At the DFT-r2SCAN level, O4TiZr (P2/c) shows a hole mass (harmonic mean over directions) of 1.502 m_e.
At the DFT (LDA) level, BrIO2Y2 (P4mm) (remark: doubtful) shows a hole mass (harmonic mean over directions) of 0.667 m_e.
At the HSEsol level, Be3HgTe6Zn2 (Cm) shows a hole mass (harmonic mean over directions) of 0.432 m_e.
At the vdW-DF2 level, Br6Li2Pd (P-31m) (remark: doubtful) shows a hole mass (harmonic mean over directions) of 1.371 m_e.